Simulation summary

Co4SnS8 (F-43m, #216); r2SCAN meta-GGA; E above hull: 48 meV per atom; E_coh per atom: 3.99 eV/atom; ρ: 4.39 g/cc; formation energy per atom including spin-orbit coupling: -0.463 eV/atom
Zn2SnSiAs4 (I-4); r2SCAN meta-GGA; E above hull: 7 meV per atom; E_coh per atom: 3.06 eV/atom; ρ: 5.14 g/cc; formation energy per atom including spin-orbit coupling: -0.262 eV/atom
FeAlO(PO4) (P2_1/c, #14); r²SCAN+U; E above hull: 0.0 meV per atom; ρ: 3.14 g/cc [experiment: FeAlO(PO4) (monoclinic): density 3.14 g/cm³ (calculated from X-ray cell)]
InSiS3 (P-31m); r²SCAN+rVV10; E above hull: 0.0 meV per atom; E_coh per atom: 4.07 eV/atom; ρ: 3.63 g/cc
Li3AuO3 (P42/mnm); r2SCAN meta-GGA; E above hull: 0.0 meV per atom; E_coh per atom: 3.89 eV/atom; ρ: 5.98 g/cc; formation energy per atom including spin-orbit coupling: -1.517 eV/atom [experiment: density 5.93 g/cm³ (powder, from unit cell)]
CaSb2F8 (C2/m); r²SCAN+rVV10; E above hull: 23 meV per atom; E_coh per atom: 4.33 eV/atom; ρ: 4.24 g/cc; formation energy per atom including spin-orbit coupling: -2.964 eV/atom
FeVF6 (R-3, #148); r²SCAN+U; E above hull: 1 meV per atom; ρ: 3.66 g/cc
ZnHfO3 (R-3c, #167); r2SCAN meta-GGA; E above hull: 79 meV per atom; E_coh per atom: 6.13 eV/atom; ρ: 8.21 g/cc; formation energy per atom including spin-orbit coupling: -2.855 eV/atom